transition-state theory on rev-vdW-DF2//r2SCAN+rVV10 (no better than guessing on published processes) gives the initial uptake of bis(ethylcyclopentadienyl)ruthenium after the inhibitor (dimethylamino)trimethylsilane (100 Pa; a layer with a one-molecule gap in each cell wherever it stays, which leaves SiOCH with none) on Ru(0001), with a full layer of H in fcc hollows versus methylated amorphous SiO2 (a model of SiOCH), with 2.8 Si-CH3 and 1.4 OH per nm² (under 10 Pa of precursor) (remark: this method missed its lab check on sticking probabilities; first steps on ideal surfaces, not a film's selectivity; one patch of a glass that a learned potential made; the slab may have a lower form; this approach missed its lab check on selectivity; uptake on H-covered Ru may be too high; uptake on SiOCH may be too high) a log10 of the uptake rate on H-covered Ru over that on SiOCH (250 °C) of 4.6 and a log10 of the uptake rate on H-covered Ru over that on SiOCH (350 °C) of 3.2.